DFT results

NbTe2Br2 in P-1, triclinic by PET-OMat-S+D3(BJ) (machine-learned potential) (remark: without LO-TO splitting) -> highest phonon wavenumber at q = 0 (without LO–TO splitting) 256 1/cm
barium zinc oxide in R-3m, rhombohedral, under an applied pressure of 2 GPa by DFT-PBEsol (remark: without LO-TO splitting) -> highest phonon wavenumber at q = 0 (without LO–TO splitting) 762 1/cm
Sb2S2Se in R-3m, -2.25% biaxial strain in the (0001) plane, other dimensions held by HSE06+D3 (remark: without LO-TO splitting) -> highest phonon wavenumber at q = 0 (without LO–TO splitting) 311 1/cm
antiperovskite Sc3InN in Pm-3m, -3% uniaxial strain along [111], other dimensions held by hybrid DFT (HSE06) (remark: without LO-TO splitting) -> highest phonon wavenumber at q = 0 (without LO–TO splitting) 508 1/cm